Simulation summary

We ran r2SCAN+rVV10 on LiAc2Ge3 (No. 69) and found that its net spin moment is 0.0 μ_B/atom.

We ran r²SCAN on Sr2AuBi (Fm-3m) and found that its enthalpy of formation is -1.0 eV atom⁻¹.

We ran r²SCAN on perovskite SrRhO3 (No. 62) and found that its net spin moment is 0.2 μ_B/atom.

When Pb2Bi2Te4S (P-3m1) is calculated with the study of doping limits (r2SCAN+rVV10, against HSE06's band edges), the depth of the n-type pinning level below the bottom of the conduction band is 0.239 eV and the Fermi-level limit for hole doping, measured upward from the top of the valence band is 0.17 eV.

We ran r²SCAN on Mg2RuZn3 (No. 166) and found that its density is 6.09 g/cc, its energy above the convex hull of competing phases is -78 meV per atom, its cohesive energy of the solid is 2.59 eV atom⁻¹ and its DOS(E_F) is 0.33 per eV per atom.

We ran G₀W₀@r2SCAN, before the exciton on KLaTiO4 (P4/nmm) and found that its calculated E_g (G0W0, no excitonic correction) is 4.70 eV.

We ran r2SCAN+rVV10 on TlCu2Te3 (No. 9) and found that its enthalpy of formation is -0.1 eV atom⁻¹.

We ran r²SCAN on Li2Ba3In5 (No. 127) and found that its K_0 is 26 GPa.

We ran r2SCAN+rVV10 on ErUTe4 (No. 44) and found that its V/N is 30 Å^3/atom.

We ran HSE on KTaO3 (No. 221) and found that its calculated band gap is 3.6 eV. In the lab, KTaO3 (Pm-3m) shows a band gap of 3.5 eV (perovskite).

When CrO3 (Ama2) is calculated with r²SCAN, the electronic dielectric constant is 3.74, the min. optical phonon freq. (Γ point) is 64 cm-1 and the highest Γ-point phonon frequency including LO–TO splitting is 1105 cm-1.

We ran the study of adsorption in HSE06+D4 (starting from r2SCAN's structures) on a (0001)-oriented surface of MgZrO3 (No. 148) and found that its HSE06+D4 adsorption energy of fluorine is 1.941 eV.